Simulation summary

Zr2RhGa2 (P4/mbm) by r2SCAN meta-GGA → CIE L* 77, redness (a*) -3, b* coordinate in CIELAB colour space -1, CIE 1976 a,b chroma 3
Ca2Ag12Al5 (R-3m) by r2SCAN meta-GGA → CIE L* 88, redness (a*) 1, b* coordinate in CIELAB colour space 6, CIE 1976 a,b chroma 6
Y2AuZn5 (Cmcm) by r2SCAN meta-GGA → CIE L* 83, redness (a*) 3, b* coordinate in CIELAB colour space 10, CIE 1976 a,b chroma 10
Y3Cu2Si3 (Cmcm) by r2SCAN meta-GGA → CIE L* 73, redness (a*) 1, b* coordinate in CIELAB colour space 6, CIE 1976 a,b chroma 6
La2PdZn2 (C2/m) by r2SCAN meta-GGA → CIE L* 82, redness (a*) -1, b* coordinate in CIELAB colour space 8, CIE 1976 a,b chroma 8
LaPdAu2 (Cmcm) by r2SCAN meta-GGA → CIE L* 75, redness (a*) 2, b* coordinate in CIELAB colour space 1, CIE 1976 a,b chroma 2
EuBe2P2 (P-3m1) by r2SCAN meta-GGA → CIE L* 65, redness (a*) -5, b* coordinate in CIELAB colour space 4, CIE 1976 a,b chroma 6
Zr2Rh2Ag (P4/mbm) by r2SCAN meta-GGA → CIE L* 74, redness (a*) 2, b* coordinate in CIELAB colour space 0.00, CIE 1976 a,b chroma 2
Sr2Ag5Zn5 (Pmmm) by r2SCAN meta-GGA → CIE L* 89, redness (a*) -1, b* coordinate in CIELAB colour space 7, CIE 1976 a,b chroma 7
Pd2CuAl3 (P-3m1) by r2SCAN meta-GGA → CIE L* 73, redness (a*) -1, b* coordinate in CIELAB colour space -1, CIE 1976 a,b chroma 1
NaLuCu2P2 (P-3m1) by r2SCAN meta-GGA → CIE L* 73, redness (a*) -5, b* coordinate in CIELAB colour space 11, CIE 1976 a,b chroma 12
CuSi (Immm) by r2SCAN meta-GGA → CIE L* 80, redness (a*) -1, b* coordinate in CIELAB colour space 1, CIE 1976 a,b chroma 1
Ta4Mo3Mn (P4/mmm) by r2SCAN meta-GGA → CIE L* 78, redness (a*) 0.00, b* coordinate in CIELAB colour space 0.00, CIE 1976 a,b chroma 1
CaLaRh2 (P4/mmm) by r2SCAN meta-GGA → CIE L* 75, redness (a*) 2, b* coordinate in CIELAB colour space 5, CIE 1976 a,b chroma 6
Ca3Y2Mg4 (P-3m1) by r2SCAN meta-GGA → CIE L* 79, redness (a*) -1, b* coordinate in CIELAB colour space 6, CIE 1976 a,b chroma 6
Ge2IrTe2Se2 (C2/m) by r2SCAN+rVV10 → CIE L* 71, redness (a*) -5, b* coordinate in CIELAB colour space 3, CIE 1976 a,b chroma 6
CaY4Pd5 (P4/mmm) by r2SCAN meta-GGA → CIE L* 78, redness (a*) 4, b* coordinate in CIELAB colour space 18, CIE 1976 a,b chroma 19
Ti3MnRu2Al3 (P-62m) by r2SCAN meta-GGA → CIE L* 81, redness (a*) -2, b* coordinate in CIELAB colour space 2, CIE 1976 a,b chroma 3
SrCuGa3 (Cmcm) by r2SCAN meta-GGA → CIE L* 80, redness (a*) 3, b* coordinate in CIELAB colour space 7, CIE 1976 a,b chroma 7
Sc2TiP3 (C2/m) by r2SCAN meta-GGA → CIE L* 71, redness (a*) -1, b* coordinate in CIELAB colour space 0.00, CIE 1976 a,b chroma 1
Mg2Pt5Ga (Pbam) by r2SCAN meta-GGA → CIE L* 86, redness (a*) -2, b* coordinate in CIELAB colour space 4, CIE 1976 a,b chroma 5
WPt6Cu (P4/mmm) by r2SCAN meta-GGA → CIE L* 87, redness (a*) -1, b* coordinate in CIELAB colour space 0.00, CIE 1976 a,b chroma 1
BaNiSbH2 (P6_3/mmc) by r2SCAN meta-GGA → CIE L* 66, redness (a*) 0.00, b* coordinate in CIELAB colour space 3, CIE 1976 a,b chroma 3
WMo2 (P-1) by r2SCAN meta-GGA → CIE L* 81, redness (a*) 1, b* coordinate in CIELAB colour space 0.00, CIE 1976 a,b chroma 1